{"formula": "Ru₃Co₂Ni", "sg": "P3m1", "xc": "PBEsol", "minimum optical phonon frequency ω_min at the Γ point (imaginary modes negative) [1/cm]": 85.77}
{"formula": "TiAgIn", "sg": "C2/m", "xc": "PBEsol", "minimum optical phonon frequency ω_min at the Γ point (imaginary modes negative) [1/cm]": 69.94}
{"formula": "NbSi2C3", "sg": "Imm2", "xc": "PET-OMat-S (machine-learned potential)", "minimum optical phonon frequency ω_min at the Γ point (imaginary modes negative) [1/cm]": 173.4}
{"formula": "Co3Pd3Ni", "sg": "R3m", "xc": "EAM (force field)", "minimum optical phonon frequency ω_min at the Γ point (imaginary modes negative) [1/cm]": 45.47}
{"formula": "Ag₂ZnF₅", "sg": "Cmcm", "xc": "SevenNet-l3i5 (machine-learned potential)", "minimum optical phonon frequency ω_min at the Γ point (imaginary modes negative) [1/cm]": 16.56}
{"formula": "MoPt₃Ni₃", "sg": "P6₃/m", "xc": "PBEsol", "minimum optical phonon frequency ω_min at the Γ point (imaginary modes negative) [1/cm]": 76.65}
{"formula": "TiPt₄", "sg": "Imma", "xc": "PBEsol", "minimum optical phonon frequency ω_min at the Γ point (imaginary modes negative) [1/cm]": 54.06}
{"formula": "Y₆MnAs₂", "sg": "P6̄2m", "xc": "MACE-MPA-0 (machine-learned potential)", "minimum optical phonon frequency ω_min at the Γ point (imaginary modes negative) [1/cm]": 61.00}
{"formula": "Sr₄AuGa", "sg": "P4/mmm", "xc": "PET-OMat-S (machine-learned potential)", "minimum optical phonon frequency ω_min at the Γ point (imaginary modes negative) [1/cm]": 27.15}
{"formula": "Y₃Pd₂Al", "sg": "P4/mmm", "xc": "PBEsol", "minimum optical phonon frequency ω_min at the Γ point (imaginary modes negative) [1/cm]": 68.56}
{"formula": "Zn₂WO₄", "sg": "C2/c", "xc": "PBEsol", "minimum optical phonon frequency ω_min at the Γ point (imaginary modes negative) [1/cm]": 68.06}
{"formula": "Ti₅Rh₄Pd", "sg": "P4/mmm", "xc": "PET-MAD-S 1.6 (machine-learned potential)", "minimum optical phonon frequency ω_min at the Γ point (imaginary modes negative) [1/cm]": 44.08}
{"formula": "VW₈", "sg": "I4/mmm", "xc": "PET-OMat-S (machine-learned potential)", "minimum optical phonon frequency ω_min at the Γ point (imaginary modes negative) [1/cm]": 120.5}
{"formula": "CaMgAu₄In₂", "sg": "R3̄m", "xc": "PBEsol", "minimum optical phonon frequency ω_min at the Γ point (imaginary modes negative) [1/cm]": 38.55}
{"formula": "ordered AlP₀.₄Sb₀.₆", "sg": "I4̄m2", "xc": "SevenNet-l3i5 (machine-learned potential)", "minimum optical phonon frequency ω_min at the Γ point (imaginary modes negative) [1/cm]": 56.55}
{"formula": "BaAu₂SnSb", "sg": "I4̄m2", "xc": "PET-OMAD-S (machine-learned potential)", "minimum optical phonon frequency ω_min at the Γ point (imaginary modes negative) [1/cm]": 44.81}